Calculated properties

RbK2GdNb2O8 (P-3m1) | r²SCAN | valence-band hole effective mass within the ab plane: 5.5 m_0 | hole effective mass along the c axis: 6.7 m_0
trigonal NiCu$_{2}$ (P$\bar{3}$m1, trigonal) | r²SCAN | net magnetization: 0.0 μB/atom